Simulation summary

F1 Se2 (P1, No. 1), Se-site Cl (site 4 of 4), 4.17% Cl doping by rVV10 => theoretical widest DOS gap near the Fermi level EF 0.590 eV, theoretical ε(lowest unoccupied) − ε(highest occupied) 0.065 eV
Be1 S3 Te2 Zn4 (R3m, No. 160), Zn-site Ag (site 3 of 4), 25% Ag doping by hybrid DFT (HSE06) (remark: doubtful: a missing or small moment may come from starting with too little spin, or none) => total magnetic moment per cell 0.000 Bohr magnetons, maximum site-projected spin moment 0.000 Bohr magnetons
Cu2 Ga4 V1 Zr1 (P4mm, No. 99) by hybrid DFT (HSE06) (remark: doubtful: the cells may be in different spin or electronic states, so their differences needn't come from the stated change) => density of states within about 0.4 eV of the Fermi energy 0.395 states/eV per atom
Al1 O5 Sr1 V1 (C2/c, No. 15), neutral vanadium vacancy defect, supercell of 32 atoms by hybrid DFT (HSE06) => average outward relaxation of the first-neighbor shell around the defect 0.577 Å, maximum displacement of a host atom from its unrelaxed position 1.068 Å
ordered W0.625Mo0.375 (R32, No. 155), (10-10) surface, d_slab = 4.1 Å by HISS => density of states within about 0.2 eV of the Fermi energy 0.693 states/eV per atom
Sr2Ag4ZnAl3 (P-4m2), Tl substituting for Al (4-fold site), 1 in 12 by DFT-PBEsol => density of states within about 0.4 eV of the Fermi energy 0.539 states/eV per atom
Co2 Mn1 Sn1 (Fm-3m, No. 225), Co-site Li, 6.25% Li doping by DFT (r2SCAN) => density of states within about 0.4 eV of the Fermi energy 0.454 states/eV per atom, DOS spin polarization near EF 2.59 %, total magnetic moment per cell 42.72 Bohr magnetons, maximum site-projected spin moment 3.549 Bohr magnetons
Co1 Ru8 (C2/m, No. 12) by DFT (r2SCAN) => volume per atom 13.2 Å³/atom
Cr2 W3 (P4/mmm, No. 123) by PET-OMat-S (machine-learned potential) => isotropic shear modulus μ (Hill approximation) 122.4 GPa, E_Hill 319.3 GPa, elastic constant C11 465.7 GPa, elastic constant C12 169.1 GPa, elastic constant C13 176.2 GPa, elastic constant C33 469.4 GPa
Sn2GeSi2C (Cm) by DFT-PBEsol => density of states within about 0.4 eV of the Fermi energy 0.194 states/eV per atom
Au2 Ga1 Zr1 (Fm-3m, No. 225), (110) surface, d_slab = 9.3 Å by DFT-PBEsol => work function Φ 4.71 eV
AlB2-type magnesium diboride (P6/mmm, No. 191), B-site S, substituted fraction x = 1/48 by DFT (r2SCAN) => substitutional energy -0.19 eV
Ag1 Ir1 La2 Zn1 (P-1, No. 2), neutral Ag on the Ir site, vs. pure elements, 30 atoms/cell by DFT (r2SCAN) => energy of formation 1.34 eV
S8 Ti1 V1 Zr2 (P2/m, No. 10), S-site Cl (site 4 of 4), substituted fraction x = 1/16 by r2SCAN+D3(BJ) => lattice parameter along the a axis 6.162 Å, unit cell dimension b 3.555 Å, lattice parameter c 11.49 Å, average nearest-neighbor distance at the 3-coordinate dopant site 2.597 Å, relative variation of the volume per atom 2.222 %
Al1 As4 In7 P4 (Cmm2, No. 35) by hybrid DFT (HSE06) => theoretical widest DOS gap near the Fermi level EF 1.109 eV, theoretical ε(lowest unoccupied) − ε(highest occupied) 1.109 eV
B2 Ga1 P2 Sb1 (P3m1, No. 156), (11-20) surface, d_slab = 5.4 Å by DFT-PBEsol => work function Φ 5.02 eV